DFT results

| Formula | Symmetry | Case | Functional | Remark | Result |
|---|---|---|---|---|---|
| ZrAuGe | No. 187 | - | GGA-PBEsol | - | θD^el 272.1 K |
| MgAg2GeS4 | No. 111 | - | HSE | - | calculated smallest direct gap 1.837 eV |
| Zn2Sn2AsBi3 | No. 5 | - | DFT-LDA | - | E_f 0.0 eV per atom |
| ZrPdSn | No. 186 | - | MS-PBEl | - | E_f -0.9 eV per atom |
| ordered Cd0.5Mg0.5Te | No. 123 | - | TM | - | V/N 27 Å^3/atom |
| stannite Cu2HgSiTe4 | No. 121 | +1% (110) biaxial strain | r²SCAN | - | energy difference ΔE with respect to the unstrained lattice 1.702 meV atom⁻¹; half-trace of the in-plane stress tensor (compression negative) 0.971 GPa |
| A15 V3Au | - | -0.8% (110) biaxial strain | HSE | without LO-TO splitting | top zone-centre optical mode 283 cm⁻¹ |
| CsZnTlF4 | No. 107 | - | DFT-LDA | - | calculated smallest direct gap 4.255 eV |